First-principles data

Q: What does harmonic transition-state theory on optB88-vdW//rev-vdW-DF2 give for the reaction CH2C(O)O* + O* → CHC(O)O* + OH* on the Ru(10-11) surface (remark: the same calculation in rev-vdW-DF2 missed its lab check on barriers)?
A: The log10 of the forward rate constant in s⁻¹ (200 °C, per site at unit coverages) is -2.7, the log10 of the forward rate constant in s⁻¹ (300 °C, per site at unit coverages) is 0.2, the log10 of the forward rate constant in s⁻¹ (400 °C, per site at unit coverages) is 2.2 and the log10 of the backward rate constant in s⁻¹ (300 °C, per site at unit coverages) is 5.0.

Q: What does harmonic transition-state theory on RPBE//rev-vdW-DF2 give for the reaction PhMe* → cyclo[C(CH2)CHCHCHCHCH]* + H* on Mo(110)?
A: The log10 of the forward rate constant in s⁻¹ (200 °C) is 10.4, the log10 of the forward rate constant in s⁻¹ (300 °C) is 10.9, the log10 of the forward rate constant in s⁻¹ (400 °C) is 11.2, the log10 of the backward rate constant in s⁻¹ (300 °C, per site at unit coverages) is 5.6 and the log10 of the reaction probability per collision from the gas (300 °C) is -0.5.